Calculated properties

Compound, Space group, Method, Remark, Magnetic moment per atom [μB/atom]
B₂CrO₆Y, R3̄, HSE06, the magnetic order is undecided, 0.00
AgAlS₄Zn₂, I4̄2m, r²SCAN+rVV10, -, 0.00
Al₅Fe₂Ti, I4/mmm, r2SCAN, -, 0.56
O₂PbZr₂, I4/mmm, r2SCAN, the magnetic order is undecided, 0.00
α-Al2O3, R-3c, r²SCAN+rVV10, -, 0.00
Li₄O₅Sc₂, Cmmm, r2SCAN, -, 0.00
MnO₆Sn₂, P4₂/mnm, r2SCAN, -, 0.33
yttrium disulfide (YS₂), C2/m, r2SCAN, -, 0.00
K₃O₆RbTe₂, P3̄, r²SCAN+rVV10, -, 0.00
Hf₃N₂Ta, P6₃/mmc, r2SCAN, -, 0.00
2H-CuGaO2, P63/mmc, r2SCAN, -, 0.00
AgInTe₃Zn, I4̄2d, HSE06, -, 0.00